Tl2HgTe2 (P21/c); r2SCAN+rVV10; compression modulus 17 GPa
BeCo2Zr (No. 166), no spin; DFT (PBE); compression modulus 121 GPa
Sc2FeSi2 (Immm); r2SCAN meta-GGA; compression modulus 111 GPa
VSnF8 (No. 12); r2SCAN+rVV10; compression modulus 59 GPa
Ti2CoGa8 (P4/mmm); r2SCAN meta-GGA; compression modulus 115 GPa
Pt3MgB (No. 189); r2SCAN meta-GGA; compression modulus 202 GPa
LaBaF4 (No. 123); r2SCAN meta-GGA; compression modulus 69 GPa
Bi3Tm2Tl5Te10 (No. 166); r2SCAN+rVV10; compression modulus 36 GPa
AcPoCl (Pnma); r2SCAN+rVV10; compression modulus 53 GPa
Sn4In3Sc3 (No. 65); r2SCAN meta-GGA; compression modulus 66 GPa
ScCuSn (P63mc); DFT (PBE); compression modulus 85 GPa
InSm3N (No. 221); DFT (PBE); compression modulus 81 GPa